Calculated properties

InAlPt (space group P4/mmm), superlattice period 2 + 2 by DFT (PBEsol) -> DOS within ~0.4 eV of EF 0.379 states/eV per atom
Al2HgNi3 (space group P4/mmm) by DFT (LDA) -> DOS within ~0.4 eV of EF 0.475 states/eV per atom
WTaAs2 (space group Pmc2_1), superlattice period 1 + 1 by MS-PBEl -> DOS within ~0.4 eV of EF 0.425 states/eV per atom
Sc2AsS (space group R-3m) by HSE12s -> DOS within ~0.4 eV of EF 0.307 states/eV per atom
Al2In2N3As (space group P3m1) by MS2 -> DOS within ~0.4 eV of EF 0.073 states/eV per atom
Ga2CuNi3TiHf (space group P3m1), superlattice period 1 + 1 by DFT (LDA) -> DOS within ~0.4 eV of EF 0.584 states/eV per atom
ordered Hf0.25Zr0.25Ti0.5Se0.5Te1.5 (space group Pm), superlattice period 1 + 1 by M11-L -> DOS within ~0.4 eV of EF 0.383 states/eV per atom
Ga2NiCo2CuFe2 (space group P-4m2) by rev-vdW-DF2 -> DOS within ~0.4 eV of EF 0.746 states/eV per atom, spin polarisation of the electronic states near the Fermi level -44.13 %, maximum local spin moment 2.469 μ_B